Computed values

With DFT (LDA), we obtain for InHf4N3 (space group P63/mmc) a formation energy of -1.7 eV per atom. With r2SCAN+rVV10, we obtain for Li3Ba2TaN4 (space group C2/c) an elongation of the equilibrium shape of 1.04, a flatness of the equilibrium shape of 1.319, a share of the equilibrium shape on its main form of face of 29 %, a mean surface energy of the equilibrium shape of 0.96 J/m², a formation energy of a 5 nm particle of -0.953 eV per atom and a sphericity of the equilibrium shape of 0.91. With r2SCAN0, we obtain for Ca₁₆CoSi₇O₃₂ (space group P1) a formation energy of -3.2 eV per atom. Calculations on the calcium palladium phosphide CaPd₄P₂ (space group P4₂/mnm) with DFT-r2SCAN yield an elongation of the equilibrium shape of 1, a flatness of the equilibrium shape of 1.09, a mean surface energy of the equilibrium shape of 1.11 J/m², a formation energy of a 5 nm particle of -0.644 eV per atom, a sphericity of the equilibrium shape of 0.94 and a share of the equilibrium shape on {001} of 1.9 %. With HSE06, as a correction to r2SCAN+rVV10, we obtain for CaLaMgTaO₆(010) (space group Pc) an ionisation energy by HSE06 of 7.63 eV and an electron affinity by HSE06 of 1.75 eV. With r2SCAN+rVV10, we obtain for the (010) surface of CaNb2O6 (space group Pbcn) an ionization potential of 7.7 eV. With DFT-HSE06, we obtain for tetragonal spinel LiZnNbO₄ a theoretical least direct gap of 4.73 eV. Calculations on ZnGaAsS(122) (space group Pmn2₁) with DFT-r2SCAN yield a surface energy of 0.6 J/m². With DFT-r2SCAN, we obtain for the (111̄) facet of copper cadmium gallium sulfide CuCd₂GaS₄ (space group Cm) a surface energy of 0.4 J/m². With r2SCAN0, we obtain for AgMg₁₅Si₈O₃₂ (space group C2/m) (remark: the magnetic order is undecided) a largest atomic moment of 0.54 μB and a magnetisation of 0.02 T. With DFT-r2SCAN, we obtain for the (101̄4) facet of lanthanum nickel silicide LaNi₂Si (space group R3̄m) (remark: on (10−14), O next to La, H to La and Ni) a barrier to splitting adsorbed H2O in r2SCAN of 0.14 eV, a transition-state energy for splitting H2O in r2SCAN of -0.73 eV and an energy of H2O's fragments side by side in r2SCAN of -2.43 eV. With DFT-r2SCAN, we obtain for the (411) surface of Zr4TaAl3 (space group I4/mcm) (remark: on (411), next to Ta) a barrier to splitting adsorbed H2 in r2SCAN of 0.04 eV and a transition-state energy for splitting H2 in r2SCAN of -0.53 eV. Calculations on the (001) facet of scandium gallium germanide Sc₃Ga₂Ge₃ (space group Cmcm) with DFT-r2SCAN (remark: on (001), nearest to Ge and Sc) yield an energy of CH4's fragments side by side in r2SCAN of 1.20 eV. Calculations on Ag₁₆AuIn₁₅Te₂₄Se₈ (space group P1) with r2SCAN+rVV10 yield a volume of 32 Å³ per atom. With DFT-r2SCAN, we obtain for Co₄Ni intermetallic (space group I4/m) a net magnetic moment of 1.6 μB per atom. With DFT-r2SCAN, we obtain for the (11-20) surface of HoMo6Se8 (space group R-3) a surface energy of 0.4 J/m².